First-principles data

According to PBEsol on rescaled r²SCAN geometries, C_i diffusion in IrSi in Pnma (remark: not checked against measurements) has a migration energy for three-dimensional diffusion excluding zero-point energy of 1.48 eV and an energy barrier to diffusion in 3D with zero-point vibrational energy from r2SCAN of 1.45 eV.
According to r²SCAN+rVV10 on rescaled r²SCAN geometries, H_i diffusion in ZrN in Fm-3m (remark: not checked against measurements) has a migration energy for three-dimensional diffusion excluding zero-point energy of 1.36 eV and an energy barrier to diffusion in 3D with zero-point vibrational energy from r2SCAN of 1.34 eV.
According to r²SCAN+rVV10 on rescaled r²SCAN geometries, F_i diffusion in W in Pm-3n (remark: not checked against measurements) has a migration energy for three-dimensional diffusion excluding zero-point energy of 0.62 eV and an energy barrier to diffusion in 3D with zero-point vibrational energy from r2SCAN of 0.61 eV.
At the PBEsol on rescaled r²SCAN geometries level, H migration by the interstitial mechanism in TiN in Fm-3m (remark: not checked against measurements) shows a migration energy for three-dimensional diffusion excluding zero-point energy of 0.31 eV and an energy barrier to diffusion in 3D with zero-point vibrational energy from r2SCAN of 0.33 eV.
According to RPBE on rescaled r²SCAN geometries, F_i diffusion in Ta in Im-3m (remark: not checked against measurements) has a migration energy for three-dimensional diffusion excluding zero-point energy of 0.39 eV and an energy barrier to diffusion in 3D with zero-point vibrational energy from r2SCAN of 0.39 eV.
At the r²SCAN+rVV10 on rescaled r²SCAN geometries level, Cl_i diffusion in OsAl in Pm-3m (remark: not checked against measurements; the small cell strains the saddle, raising its energy; the barrier differs much at the rougher settings that chose the path) shows a migration energy for three-dimensional diffusion excluding zero-point energy of 1.07 eV and an energy barrier to diffusion in 3D with zero-point vibrational energy from r2SCAN of 1.06 eV.
According to PBEsol on rescaled r²SCAN geometries, H_i diffusion in HfN in Fm-3m (remark: not checked against measurements) has a migration energy for three-dimensional diffusion excluding zero-point energy of 1.46 eV and an energy barrier to diffusion in 3D with zero-point vibrational energy from r2SCAN of 1.43 eV.
At the PBEsol on rescaled r²SCAN geometries level, H_i diffusion in Mo3Al in Pm-3n (remark: not checked against measurements) shows a migration energy for three-dimensional diffusion excluding zero-point energy of 0.35 eV and an energy barrier to diffusion in 3D with zero-point vibrational energy from r2SCAN of 0.34 eV.
At the RPBE on rescaled r²SCAN geometries level, C_i diffusion in AuAl2 in Fm-3m (remark: not checked against measurements) shows a migration energy for three-dimensional diffusion excluding zero-point energy of 0.80 eV and an energy barrier to diffusion in 3D with zero-point vibrational energy from r2SCAN of 0.74 eV.
At the r²SCAN level, B_i diffusion in TiAl3 in I4/mmm (remark: not checked against measurements) shows a migration energy for three-dimensional diffusion excluding zero-point energy of 2.02 eV and a migration energy for three-dimensional diffusion including zero-point energy of 2.00 eV.
According to RPBE on rescaled r²SCAN geometries, H_i diffusion in RhAl in Pm-3m (remark: not checked against measurements) has a migration energy for three-dimensional diffusion excluding zero-point energy of 0.35 eV and an energy barrier to diffusion in 3D with zero-point vibrational energy from r2SCAN of 0.36 eV.
According to r²SCAN+rVV10 on rescaled r²SCAN geometries, Cl_i diffusion in Rh in Fm-3m (remark: not checked against measurements; the small cell strains the interstitial, raising its energy; the small cell strains the saddle, raising its energy) has a migration energy for three-dimensional diffusion excluding zero-point energy of 1.36 eV and an energy barrier to diffusion in 3D with zero-point vibrational energy from r2SCAN of 1.35 eV.
According to PBEsol on rescaled r²SCAN geometries, F_i diffusion in TiSi2 in Cmcm (remark: not checked against measurements) has a migration energy for three-dimensional diffusion excluding zero-point energy of 0.58 eV and an energy barrier to diffusion in 3D with zero-point vibrational energy from r2SCAN of 0.55 eV.
According to r²SCAN+rVV10 on rescaled r²SCAN geometries, N_i diffusion in Ir in Fm-3m (remark: the same calculation in r2SCAN missed its lab check on diffusivities) has a migration energy for three-dimensional diffusion excluding zero-point energy of 2.28 eV and an energy barrier to diffusion in 3D with zero-point vibrational energy from r2SCAN of 2.23 eV.
At the RPBE on rescaled r²SCAN geometries level, Cl_i diffusion in Pd in Fm-3m (remark: not checked against measurements; run without spin, though r2SCAN would give the crystal moments) shows a migration energy for three-dimensional diffusion excluding zero-point energy of 0.31 eV and an energy barrier to diffusion in 3D with zero-point vibrational energy from r2SCAN of 0.30 eV.
At the PBEsol on rescaled r²SCAN geometries level, O_i diffusion in CuAl2 in I4/mcm (remark: not checked against measurements) shows a migration energy for three-dimensional diffusion excluding zero-point energy of 1.86 eV and an energy barrier to diffusion in 3D with zero-point vibrational energy from r2SCAN of 1.84 eV.
At the RPBE level, H_i diffusion in Fe in Im-3m (ferromagnetically ordered) (remark: this method missed its lab check on activation energies) shows a migration energy for three-dimensional diffusion excluding zero-point energy of 0.09 eV and a migration energy for three-dimensional diffusion including zero-point energy of 0.04 eV.
According to PBEsol on rescaled r²SCAN geometries, N_i diffusion in V in Im-3m (remark: the same calculation in r2SCAN missed its lab check on diffusivities; run without spin, though r2SCAN would give the crystal moments) has a migration energy for three-dimensional diffusion excluding zero-point energy of 1.53 eV and an energy barrier to diffusion in 3D with zero-point vibrational energy from r2SCAN of 1.49 eV.
At the r²SCAN+rVV10 on rescaled r²SCAN geometries level, F_i diffusion in CoSi in P213 (remark: not checked against measurements) shows a migration energy for three-dimensional diffusion excluding zero-point energy of 0.64 eV and an energy barrier to diffusion in 3D with zero-point vibrational energy from r2SCAN of 0.61 eV.
At the r²SCAN level, O_i diffusion in NiAl in Pm-3m (remark: not checked against measurements) shows a migration energy for three-dimensional diffusion excluding zero-point energy of 0.06 eV and a migration energy for three-dimensional diffusion including zero-point energy of 0.04 eV.
At the PBEsol on rescaled r²SCAN geometries level, B migration by the interstitial mechanism in TaN in P-6m2 (at rest B takes a site of N and pushes that atom out) (remark: not checked against measurements; the path seems to pass a lower site, so the real barrier is higher; reaching this path from the most stable site may cost more) shows a migration energy for three-dimensional diffusion excluding zero-point energy of 3.15 eV and an energy barrier to diffusion in 3D with zero-point vibrational energy from r2SCAN of 3.14 eV.
At the r²SCAN+rVV10 on rescaled r²SCAN geometries level, C_i diffusion in RuAl in Pm-3m (remark: not checked against measurements) shows a migration energy for three-dimensional diffusion excluding zero-point energy of 1.74 eV and an energy barrier to diffusion in 3D with zero-point vibrational energy from r2SCAN of 1.71 eV.
At the r²SCAN level, C migration by the interstitial mechanism in Ni3Si in Pm-3m (remark: not checked against measurements) shows a migration energy for three-dimensional diffusion excluding zero-point energy of 2.13 eV and a migration energy for three-dimensional diffusion including zero-point energy of 2.07 eV.
According to r²SCAN, O_i diffusion in Al in Fm-3m (remark: this method missed its lab check on diffusivities) has a migration energy for three-dimensional diffusion excluding zero-point energy of 1.27 eV and a migration energy for three-dimensional diffusion including zero-point energy of 1.24 eV.